DFT results

crystal & case & method & remark & core-level C 1s binding energy (from the vacuum level of the adsorbate-free surface, calibrated to one measured line) [eV] \\
\hline
α-cristobalite SiO2(101) with 4.9 single silanols per nm² & C atom (in C4H11O2Si; bonded to 2 H, C and Si) of the adsorbed product of the step O-Si(nPr)(OMe)2* + H2O → O-Si(nPr)(OH)(OMe)* + MeOH (earlier: Si(nPr)(OMe)3 binds at O-H and loses OMe as MeOH), coverage 0.61 per nm² & HSE06 ΔSCF on r2SCAN+rVV10 geometries & its lab check passed, but had no case like this; the product may have lower forms & 290.06 \\